Simulation summary

O4SiZr in F-43m, No. 216 / HSE06 hybrid DFT / ΔEf -3.2 eV atom⁻¹ [experimental value: O4SiZr (α, I41/amd): formation enthalpy = -2031.2 kJ/mol (298 K)]
GeSi2Sn2 in R-3m, No. 166, biaxially strained by -1.6% in the (0001) plane / HSE06 hybrid DFT / V/N 26 Å³/atom
MgN2V in R-3m, No. 166 / DFT (PBEsol) / product of resistivity and electron mean free path, averaged over directions 8.616 10⁻¹⁶ Ω m² / basal-plane ρλ 6.261 10⁻¹⁶ Ω m² / (ρλ)_c 34.81 10⁻¹⁶ Ω m² / Poisson's ratio (Hill) 0.208 / polycrystalline longitudinal sound velocity 9.859 km/s / vt (polycrystal) 5.988 km/s
IrNiSi2 in Pmn21, No. 31 / r2SCAN meta-GGA / DOS within ~0.2 eV of EF 0.154 states/eV per atom